Simulation summary

Q: What does r2SCAN give for SrGe2O3S2 in P21/c?
A: The elastic tensor component C11 is 65.5 GPa, the elastic tensor component C12 is 28.7 GPa, the elastic tensor component C13 is 25.4 GPa, the elastic tensor component C22 is 69.1 GPa, the elastic tensor component C23 is 43.5 GPa and the elastic tensor component C33 is 75.0 GPa.

Task: estimate the r²SCAN+U result for CaMnO2 in Pmmn.
Answer: n-type DOS effective mass 0.38 m₀, effective density of states at the conduction band edge at 300 K 5.9e+18 cm⁻³, energy of the next same-spin conduction band above the lowest conduction band 0.43 eV, hole effective mass 4.6 m₀, m_h* (DOS) 9.3 m₀ and effective density of states in the valence band at 300 K 7.1e+20 cm⁻³

Task: estimate the r2SCAN result for Nd3TaO7 in Cmcm, orthorhombic.
Answer: average Bader charge of Nd 2.22 e, average Bader charge of Ta 3.01 e and average Bader charge of O -1.38 e

Q: What does HSE06 give for PbBiNpO6 in P42nm?
A: The theoretical E_gap is 2.1 eV.